DFT results

| Crystal | Symmetry | Functional | G-modulus [GPa] | E [GPa] |
|---|---|---|---|---|
| Zn2PCl | I-42d, no. 122 | r²SCAN | 15 | 41 |
| ScPdAs | F-43m, no. 216 | r²SCAN | 43 | 114 |